Zn substituting for Al (site 2 of 4) in Al7P2As5 (I-4m2) (1 in 14) was studied in DFT (PBEsol), where its substitutional energy equals 1.34 eV.
Within HSE06 hybrid DFT, the (110) face of CrIr2Zn intermetallic (P4/mmm) (3.8 Å film) (remark: doubtful: it includes the strain energy of another functional's geometry) is found to have a γ_surf of 2.78 J/m2.
Within DFT (PBEsol), the neutral V_S defect (site 2 of 2) in Cd6S2SeTe3 (P3m1) (36-atom cell, from the pure elements) is found to have an energy of formation of 2.63 eV.
the cesium silver gold iodide Cs6Ag3AuI2 (C2) was studied in HSE06 hybrid DFT, where its mean Au–neighbor distance (6 nearest neighbors) equals 3.807 Å and its mean Ag–neighbor distance (6 nearest neighbors) equals 3.912 Å.
The I_Te defect in strontium palladium telluride SrPdTe (P6_3/mmc) (1 in 18) was studied in HSE06 hybrid DFT, where its calculated largest energy gap near the Fermi level equals 0.380 eV and its calculated HOMO-LUMO energy gap ΔE_HL equals 0.000 eV.
AuAgCuIn (P3m1) was studied in SOGGA (remark: doubtful: it includes the strain energy of another functional's geometry), where its enthalpy of formation equals 0.08 eV per atom.
The neutral O_i defect in nickel oxide Ni5O8 (R-3m) (26-atom cell) was studied in r2SCAN meta-GGA, where its greatest distance moved by any host atom equals 0.189 Å.
Hf substituting for Sn in NbV2Sn2S10 (P-3m1) (1 in 6) was studied in r2SCAN+D3(BJ), where its electronic DOS in a window of about ±0.4 eV centered on the Fermi energy equals 0.395 states/eV per atom, its spin polarization around the Fermi energy equals 67.87 %, its net μ_spin per cell equals 7.283 μ_B and its maximum local spin moment equals 1.267 μ_B.
Within DFT-LDA, the Si_Se defect in wurtzite zinc(II) selenide (1 in 18) is found to have a calculated largest energy gap near the Fermi level of 0.714 eV and a calculated HOMO-LUMO energy gap ΔE_HL of 0.000 eV. In the lab, undoped ZnSe (wurtzite, P63mc) shows a band gap of 2.8 eV (300 K, direct).
The Ru_Li defect in layered lithium niobite (1 in 8) was studied in DFT-LDA (remark: doubtful), where its substitutional energy equals 7.69 eV.
Within DFT (PBEsol), the lanthanum scandium lutetium sulfide LaScLu2S6 (Pmn2_1) is found to have a hole effective mass m_h* harmonically averaged over directions of 0.591 m_0 and a mixing energy relative to LaLuS3 and ScLuS3 in the Pnma structure of 7.405 meV/atom.
Within DFT (PBEsol), SrPtZn intermetallic (Pnma) is found to have an electronic DOS in a window of about ±0.4 eV centered on the Fermi energy of 0.328 states/eV per atom.
Within rev-vdW-DF2+U+SOC, the Gd_La defect (14-fold site) in La3Ir2 intermetallic (R-3) (1 in 18) is found to have an electronic DOS in a window of about ±0.4 eV centered on the Fermi energy of 0.778 states/eV per atom, a net μ_spin per cell of 7.189 μ_B, a maximum local spin moment of 6.884 μ_B and a maximum absolute local orbital moment of 0.007 μ_B.
Within r2SCAN meta-GGA, the neutral Sn_Se defect (site 2 of 5) in Pb3Sn3SSe5 (P3m1) (36-atom cell, from the pure elements) is found to have an energy of formation of 2.43 eV.
The (110) surface of BaSr3Zn2 (C2/m) (8.6 Å film) was studied in HSEsol, where its electronic DOS in a window of about ±0.2 eV centered on the Fermi energy equals 0.940 states/eV per atom.
Within HSE06 hybrid DFT, the neutral V_Ti defect (next to 12 Ti) in Ti4Zn intermetallic (I4/mmm) (25-atom cell) is found to have an electronic DOS in a window of about ±0.4 eV centered on the Fermi energy of 0.738 states/eV per atom.
Within HISS+SOC, the (10-11) face of radium cadmium antimonide RaCd2Sb2 (P-3m1) (11.1 Å film) is found to have an ionization potential of 3.85 eV.
BaCuO4 (P-1) was studied in DFT (PBEsol), where its enthalpy of formation equals -1.24 eV per atom.
Pb substituting for Ti in Ti2GaN (P63/mmc) (1 in 16) was studied in HSE06 hybrid DFT, where its substitutional energy equals 5.54 eV.
The neutral V_P defect (site 1 of 2) in In3Ga3P2Sb4 (Cm) (36-atom cell, from the pure elements) was studied in PET-OMAD-S (machine-learned potential), where its energy of formation equals 1.33 eV.
Within DFT (PBEsol), the barium strontium iridium oxide BaSrIrO4 (Cmcm) is found to have an electronic DOS in a window of about ±0.4 eV centered on the Fermi energy of 0.455 states/eV per atom.
The Ge_As defect (4-fold site) in calcium palladium arsenide CaPdAs2 (P2_1/m) (1 in 16) was studied in r2SCAN meta-GGA, where its a-axis lattice constant equals 4.257 Å, its cell parameter along the b axis equals 4.668 Å, its cell parameter along the c axis equals 8.632 Å, its average distance from the dopant site to its 4 nearest neighbors equals 2.512 Å and its ΔV_atom/V_atom equals -0.325 %.
Within HSE06 hybrid DFT, Cu4SnGeTe6 (Cm) is found to have a calculated E_gap of 0.00 eV.
Pt5Ag4 (I4/mmm) was studied in WC, where its electronic DOS in a window of about ±0.4 eV centered on the Fermi energy equals 0.788 states/eV per atom.
In substituting for Tl (site 1 of 2) in NaLaTl2I6 (R3) (12.5% In) was studied in HSE06 hybrid DFT, where its calculated largest energy gap near the Fermi level equals 3.698 eV and its calculated HOMO-LUMO energy gap ΔE_HL equals 3.698 eV.
Within DFT-LDA, a (10-10) thin film of La2Ir intermetallic (about 11 Å thick) is found to have a work function Φ of 2.80 eV.
Ru substituting for Rh in Rh (Fm-3m) (1 in 27) was studied in vdW-DF-C09 (remark: doubtful: it includes the strain energy of another functional's geometry), where its substitutional energy equals -0.04 eV.
The (11-20) surface of FeCo4Ni (P3m1) (7.4 Å film) was studied in HSE06 hybrid DFT (remark: doubtful: the run may have ended in a false, metastable or unconverged electronic or spin state), where its maximum local spin moment equals 3.343 μ_B.
Pb substituting for In (site 3 of 3) in Au2In3Sb (P-4m2) (8.33% Pb) was studied in HSE06 hybrid DFT, where its electronic DOS in a window of about ±0.4 eV centered on the Fermi energy equals 0.317 states/eV per atom.
The neutral Ga_As defect (next to 1 Ga and 5 In) in In4Ga3As2Sb5 (P1) (28-atom cell) was studied in DFT (PBEsol), where its electronic DOS in a window of about ±0.4 eV centered on the Fermi energy equals 0.506 states/eV per atom.
The (001) face of indium gallium aluminum selenide In2GaAlSe6 (C2/c) (10.5 Å film) was studied in DFT (PBEsol), where its ionization potential equals 5.91 eV.
Ca substituting for Y in Y2WO6 (P42/mnm) (1 in 8) was studied in MS2, where its calculated HOMO-LUMO energy gap ΔE_HL equals 0.000 eV.